Simulation summary

Task: estimate the AM05 result for Ca3SeTe2 in P-3m1.
Answer: elastic-constant Debye temperature T_D 270.0 K